orthorhombic BiCuSBr2 [Cmcm] by HSE06 → calculated direct gap E_g^dir 1.20 eV